Simulation summary

Within MGGAC, tetragonal V3Mo2Ru [P4/mmm] is found to have a density of states within about 0.2 eV of the Fermi level of 0.656 states/eV per atom.
the hexagonal MnPt3 (0001) surface [P63/mmc] (6.8 Å thin film) was studied in DFT-HSE06, where its density of states within about 0.2 eV of the Fermi level equals 0.366 states/eV per atom, its spin polarisation near the Fermi level equals 9.77 % and its largest spin moment on one atom equals 4.459 μB.